The Bi–S complex (Bi_Ge–S_Ge) in diamond-cubic Ge (C_3v configuration in the +1 charge state, lattice constants fixed at measured values) was studied in DFT (PBEsol), where its S–Ge separation averaged over 3 neighbours of the defect's sulfur atom (64-site supercell, single-k-point sampling) equals 2.410 Å.